Computed values

* intermetallic Pd2AgAu [P2/m, no. 10]: LDA (remark: doubtful: it includes the strain energy of another functional's geometry) PdAg–PdAu mixing energy (R-3m endmembers as reference) -14.92 meV atom⁻¹